Calculated properties

At the DD-PBE0 level, N_O in low-density a-InGaZnO₄ (5.53 g/cm³) (where the host O had one 1.87 Å bond to Ga and three bonds to In of 2.11, 2.24 and 2.42 Å) (remark: a learned potential made the glass; not checked against measurements, and a related check on crystals missed; a single hole may be bound too weakly; one site in one model; includes a lasting rearrangement of the glass) shows a transition level below conduction band (+1/0) of 0.68 eV and a transition level above valence band (+1/0) of 2.84 eV.